Crystal & Symmetry & System & Method & Remark & Result \\
\hline
ordered ScTe1.75Se0.25 & Cm, No. 8 & - & DFT (PBEsol) & - & polycrystalline P-wave velocity 4.082 km s⁻¹; v_t (polycrystal) 2.328 km s⁻¹; Debye temperature derived from elastic moduli 262.9 K \\
GaBAs2 & R3m, No. 160 & at 7.5 gigapascals & DFT (PBEsol) & without LO-TO splitting & highest phonon wavenumber at q = 0 (without LO–TO splitting) 676 cm^-1 \\